Computed values

| crystal | system | method | remark | site-projected s spin magnetisation (PAW sphere) [electrons] | p-projected spin density integrated over the atomic PAW sphere [electrons] | local d spin magnetization in the PAW sphere [electrons] |
|---|---|---|---|---|---|---|
| a-InGaZnO₄ model prepared by cooling at 3 K/ps | In atom (neighbours O at 2.04, 2.11, 2.18, 2.21 and 2.23 Å; nearest metal Zn at 3.03 Å; 4.99 Å from the defect) at an O vacancy (charge +1; the missing O was bonded to 3 In; nearest metals In at 2.1 Å, In at 2.2 Å, In at 2.3 Å, Zn at 2.9 Å and Ga at 3.4 Å) | r²SCAN | a learned potential made the glass; this form is never the stable one in HSE06 | 0.009 | 0.005 | 0.001 |
| a-Ga-Zn-O (cation ratio Ga:Zn = 1:5) | Ga atom (neighbours O at 1.84, 1.85 and 1.89 Å; nearest metal Zn at 2.93 Å; 1.84 Å from the defect) with the most spin in its sphere at an O vacancy (charge +1; the missing O was bonded to 1 Ga and 2 Zn; nearest metals Ga at 1.8 Å, Zn at 2.0 Å, Zn at 2.7 Å, Zn at 2.8 Å and Zn at 2.8 Å) | r²SCAN | a learned potential made the glass; this form is never the stable one in HSE06 | 0.095 | 0.098 | 0.007 |